First-principles data

| Crystal | Space group | Case | Method | Enthalpy of formation [eV atom⁻¹] |
|---|---|---|---|---|
| Cu4FeCr3O8 | R-3m | - | r2SCAN+U | -1.62 |
| Cr2AlSi3 | C2 | no spin | r2SCAN | -0.17 |